Computed values

At the DFT-r2SCAN level, B2PSb (R3m, No. 160) shows an electron effective mass of 0.31 m_e.
At the r2SCAN+D3(BJ) level, SnF2Br2 (Cmmm, No. 65) shows an electron effective mass of 0.42 m_e.
At the DFT-PBEsol level, SnMgCaO4 (I4mm, No. 107) shows an electron effective mass of 0.31 m_e.
According to DFT-PBEsol, orthorhombic calcium titanate (Pnma, No. 62) has an electron effective mass of 0.72 m_e.
According to DFT-PBEsol, MgPb2S2Se (P3m1, No. 156) has an electron effective mass of 0.25 m_e.
At the DFT-PBEsol level, Sc4O3Se3 (P2/m, No. 10) (remark: doubtful: the gap is so narrow that the bands may be inverted) shows an electron effective mass of 0.48 m_e.
According to RPBE, ScGaN2 (P3m1) has an electron effective mass of 0.27 m_e.
According to DFT-r2SCAN, Ga2Sc8AlYN12 (C2/m, No. 12) has an electron effective mass of 0.28 m_e.